Computed values

- ordered Mg$_{0.25}$Zn$_{0.75}$Se$_{0.5}$Te$_{0.5}$ in Pmm2: HSE06 calculated band gap 2.10 eV
- intermetallic Ba$_2$Mg$_2$Ga in C2/c: r2SCAN+D3(BJ) (remark: doubtful: it includes the strain energy of another functional's geometry) formation energy from the elements -0.21 eV atom⁻¹
- BS$_2$SeY$_4$ in Cmmm: HSE06 B$_0$ 88 GPa
- AgF$_{12}$P$_2$ in P-1, two-dimensional (2D) nanosheet, 1L: rVV10 energy of cleavage 0.21 J/m2
- intermetallic BaSrMgIn in F-43m: vdW-DF density of states within about 0.2 eV of the Fermi energy 0.864 states/eV per atom, avg. Fermi velocity v$_F$ 3.790 10⁵ m/s
- PtS2 in P63mc: r2SCAN+D3(BJ) length of lattice vector a 3.537 Å, c-axis lattice parameter 10.61 Å, mass per unit volume 7.493 g/cm^3, average nearest-neighbor distance ⟨d$_{NN}$⟩ 2.385 Å, average layer-to-layer distance 5.302 Å [measured: PtS2 (hexagonal, P-3m1): density = 7.85 g/cm³ (298 K)]
- molybdenum manganese gallium carbide (MoMnGaC) in P6$_3$mc, boron-for-carbon substitution, substitution level 1/8: r²SCAN substitutional energy -0.38 eV
- intermetallic Co$_2$Pt$_3$ in I4/mmm: MEAM (force field) isotropic shear modulus μ (Hill approximation) 80.57 GPa, E$_{Hill}$ 217.2 GPa, C$_{11}$ 370.0 GPa, C$_{12}$ 195.4 GPa, C$_{13}$ 192.0 GPa, C$_{33}$ 276.1 GPa
- platinum digermanide in Pnnm, silver-for-platinum substitution, substitution level 1/8: WC density of states within about 0.4 eV of the Fermi energy 0.340 states/eV per atom
- magnesium indium oxide (Mg$_3$InO) in Pm-3m: SevenNet-0 (machine-learned potential) formation energy from the elements -0.88 eV atom⁻¹
- Cu2HgSiS3Se in Cm, (010) surface, 7.8 Å film: HSE12s+SOC electron affinity 4.33 eV
- vanadium sulfide (V$_5$S$_4$) in I4/m, chlorine-for-sulfur substitution, substitution level 1/12: r²SCAN substitutional energy 1.69 eV